First-principles data

Compound & System & Functional & Remark & Result \\
\hline
indium zinc oxide (amorphous, 2 In per 1 Zn) & In atom (bonded to 5 O; 3.75 Å from the defect) at interstitial H (charge -1; as a hydroxyl; nearest metals In at 2.4 Å, In at 2.7 Å, In at 2.7 Å, In at 3.3 Å and In at 3.4 Å) & r²SCAN & such values missed their lab check, which had only other elements; a learned potential made the glass; it may ionize in a larger cell; metals trap two of the electrons, and in HSE06 such forms are almost never as stable as charge +1; the sign means little, as η is near 1 & quadrupole coupling C_Q of ¹¹⁵In -228 MHz; field-gradient asymmetry η 0.93 \\
indium zinc oxide (amorphous, 5 In per 1 Zn) & In atom (bonded to 6 O at 2.11 to 2.49 Å), melt-quench model no. 5, without defects & LAK on r2SCAN geometries & such values missed their lab check, which had only other elements; a learned potential made the glass & quadrupole coupling C_Q of ¹¹⁵In 195 MHz \\
amorphous In$_{2}$O$_{3}$ & In atom (bonded to 6 O; to 5 O without the defect; 3.45 Å from the defect) at an O vacancy with one H 3.8 Å away (charge -1; as H on metal; the missing O was bonded to 3 In; the metals nearest to the vacant site are In at 1.8 Å, In at 1.9 Å, In at 2.2 Å, In at 3.5 Å and In at 3.5 Å) & r²SCAN & such values missed their lab check, which had only other elements; a learned potential made the glass; it may ionize in a larger cell; metals trap two of the electrons, and in HSE06 such forms are almost never as stable as charge +1 & quadrupole coupling C_Q of ¹¹⁵In -228 MHz; field-gradient asymmetry η 0.71 \\
indium gallium oxide (amorphous, 3 In per 1 Ga) & In atom (bonded to 5 O and 1 H; to 5 O without the defect; 2.31 Å from the defect) at an O vacancy with one H 2.6 Å away (charge -1; as H on metal; the missing O was bonded to 3 In; the metals nearest to the vacant site are In at 1.6 Å, In at 2.2 Å, In at 2.5 Å, In at 2.8 Å and Ga at 3.0 Å) & LAK on r2SCAN geometries & such values missed their lab check, which had only other elements; a learned potential made the glass; it may ionize in a larger cell; metals trap two of the electrons, and in HSE06 such forms are almost never as stable as charge +1 & quadrupole coupling C_Q of ¹¹⁵In 294 MHz \\
indium gallium oxide (amorphous, 2 In per 1 Ga) & In atom (bonded to 5 O and 1 H; to 6 O without the defect; 2.27 Å from the defect) at an O vacancy holding one H (charge -1; as H on metal; the missing O was bonded to 2 In and 1 Ga; nearest metals Ga at 1.9 Å, In at 2.2 Å, In at 2.3 Å, In at 3.0 Å and In at 3.6 Å) & r²SCAN & such values missed their lab check, which had only other elements; a learned potential made the glass; it may ionize in a larger cell; metals trap two of the electrons, and in HSE06 such forms are almost never as stable as charge +1; includes a lasting rearrangement of the glass & quadrupole coupling C_Q of ¹¹⁵In 238 MHz; field-gradient asymmetry η 0.29 \\
a-In–Ga–Zn–O with cation ratio In:Ga:Zn = 3:1:1 & In atom (bonded to 6 O; 2.93 Å from the defect) at an O vacancy holding two H (charge 0; as two H on metals; the missing O was bonded to 2 In and 1 Ga; nearest metals In at 1.8 Å, Ga at 2.0 Å, In at 2.9 Å, Zn at 3.1 Å and In at 3.3 Å) & HSE06 on r2SCAN geometries & such values missed their lab check, which had only other elements; a learned potential made the glass; includes a lasting rearrangement of the glass & quadrupole coupling C_Q of ¹¹⁵In 164 MHz \\
a-In–Ga–Zn–O with cation ratio In:Ga:Zn = 2:1:3 & In atom (bonded to 5 O; to 6 O without the defect; 3.39 Å from the defect) at interstitial H (charge -1; as a hydroxyl; nearest metals Zn at 2.3 Å, Zn at 2.4 Å, Zn at 2.5 Å, Zn at 2.6 Å and In at 2.8 Å) & HSE06 on r2SCAN geometries & such values missed their lab check, which had only other elements; a learned potential made the glass; metals trap two of the electrons, and in HSE06 such forms are almost never as stable as charge +1; includes a lasting rearrangement of the glass & quadrupole coupling C_Q of ¹¹⁵In 244 MHz \\